Calculated properties

A15 Nb3Si [Pm-3n], at 300 K by r2SCAN → median MFP of heat-carrying phonons 71 nm, median phonon group velocity (heat-carrying modes) 3.1 km/s, median relaxation time τ of the heat carriers 21 ps
Nb₃SeBr₇ [No. 156], evaluated at temperature T = 600 K by r2SCAN+rVV10 → median MFP of heat-carrying phonons 25 nm, median phonon group velocity (heat-carrying modes) 2.2 km/s, median relaxation time τ of the heat carriers 8.8 ps
hafnium germanide (Hf₂Ge) [No. 140], evaluated at temperature T = 300 K by r2SCAN → median MFP of heat-carrying phonons 95 nm, median phonon group velocity (heat-carrying modes) 2.4 km/s, median relaxation time τ of the heat carriers 37 ps
sodium niobium oxide (NaNbO₃) [No. 161], evaluated at temperature T = 600 K by r2SCAN → median MFP of heat-carrying phonons 3.0 nm, median phonon group velocity (heat-carrying modes) 3.1 km/s, median relaxation time τ of the heat carriers 1.0 ps
AlZnON [No. 29], evaluated at temperature T = 300 K by r2SCAN → median MFP of heat-carrying phonons 39 nm, median phonon group velocity (heat-carrying modes) 3.2 km/s, median relaxation time τ of the heat carriers 15 ps
Mn₂S₃O₁₂ [No. 148], evaluated at temperature T = 300 K by r2SCAN+U → median MFP of heat-carrying phonons 30 nm, median phonon group velocity (heat-carrying modes) 3.1 km/s, median relaxation time τ of the heat carriers 8.1 ps
sodium uranium oxide (Na₈UO₆) [No. 148], evaluated at temperature T = 300 K by r2SCAN+rVV10 → median MFP of heat-carrying phonons 50 nm, median phonon group velocity (heat-carrying modes) 2.8 km/s, median relaxation time τ of the heat carriers 13 ps
MgNiSnO4 [Imma], at 600 K by r2SCAN+U → median MFP of heat-carrying phonons 73 nm, median phonon group velocity (heat-carrying modes) 3.7 km/s, median relaxation time τ of the heat carriers 18 ps
betaII-ZnLi₂SiO₄, evaluated at temperature T = 300 K by r2SCAN → median MFP of heat-carrying phonons 110 nm, median phonon group velocity (heat-carrying modes) 3.4 km/s, median relaxation time τ of the heat carriers 26 ps
half-Heusler PdYSb, evaluated at temperature T = 600 K by r2SCAN → median MFP of heat-carrying phonons 14 nm, median phonon group velocity (heat-carrying modes) 2.3 km/s, median relaxation time τ of the heat carriers 5.3 ps
barium copper scandium oxide (Ba₄Cu₃ScO₉) [No. 223], evaluated at temperature T = 300 K by r2SCAN → median MFP of heat-carrying phonons 36 nm, median phonon group velocity (heat-carrying modes) 2.9 km/s, median relaxation time τ of the heat carriers 11 ps
TiTe3O8 [Ia-3], at 300 K by r2SCAN → median MFP of heat-carrying phonons 4.3 nm, median phonon group velocity (heat-carrying modes) 2.0 km/s, median relaxation time τ of the heat carriers 2.2 ps
rock-salt PbTe, evaluated at temperature T = 300 K by r2SCAN+rVV10 → median MFP of heat-carrying phonons 5.1 nm, median phonon group velocity (heat-carrying modes) 1.5 km/s, median relaxation time τ of the heat carriers 3.2 ps
Mn₂Ba₂As₂O [No. 12], evaluated at temperature T = 300 K by r2SCAN → median MFP of heat-carrying phonons 31 nm, median phonon group velocity (heat-carrying modes) 2.2 km/s, median relaxation time τ of the heat carriers 13 ps
PdGeO4 [C2/m], at 600 K by r2SCAN+rVV10 → median MFP of heat-carrying phonons 38 nm, median phonon group velocity (heat-carrying modes) 4.6 km/s, median relaxation time τ of the heat carriers 7.9 ps
Cd3Te2S [P3m1], at 300 K by r2SCAN+rVV10 → median MFP of heat-carrying phonons 72 nm, median phonon group velocity (heat-carrying modes) 1.7 km/s, median relaxation time τ of the heat carriers 44 ps
SrSnSe3 [Pnma], at 600 K by r2SCAN+rVV10 → median MFP of heat-carrying phonons 5.6 nm, median phonon group velocity (heat-carrying modes) 1.9 km/s, median relaxation time τ of the heat carriers 2.8 ps
strontium tantalum oxide (Sr₆TaO₈) [No. 225], evaluated at temperature T = 300 K by r2SCAN → median MFP of heat-carrying phonons 17 nm, median phonon group velocity (heat-carrying modes) 2.9 km/s, median relaxation time τ of the heat carriers 6.3 ps
hafnium molybdenum oxide (HfMoO₄) [No. 12], evaluated at temperature T = 300 K by r2SCAN+U → median MFP of heat-carrying phonons 50 nm, median phonon group velocity (heat-carrying modes) 3.4 km/s, median relaxation time τ of the heat carriers 13 ps
marokite-type Mn₃O₄, evaluated at temperature T = 300 K by r2SCAN+U → median MFP of heat-carrying phonons 11 nm, median phonon group velocity (heat-carrying modes) 3.3 km/s, median relaxation time τ of the heat carriers 3.4 ps
SmLiP₄O₁₂ [No. 15], evaluated at temperature T = 600 K by r2SCAN → median MFP of heat-carrying phonons 14 nm, median phonon group velocity (heat-carrying modes) 2.9 km/s, median relaxation time τ of the heat carriers 4.2 ps
Ti₃Rh₅ intermetallic [No. 55], evaluated at temperature T = 300 K by r2SCAN → median MFP of heat-carrying phonons 13 nm, median phonon group velocity (heat-carrying modes) 2.3 km/s, median relaxation time τ of the heat carriers 5.5 ps
titanium tantalum nitride (Ti₇TaN₈) [No. 225], evaluated at temperature T = 300 K by r2SCAN → median MFP of heat-carrying phonons 51 nm, median phonon group velocity (heat-carrying modes) 4.0 km/s, median relaxation time τ of the heat carriers 16 ps
iron vanadium selenide (FeV₂Se₄) [No. 8], evaluated at temperature T = 300 K by r2SCAN → median MFP of heat-carrying phonons 22 nm, median phonon group velocity (heat-carrying modes) 2.4 km/s, median relaxation time τ of the heat carriers 8.3 ps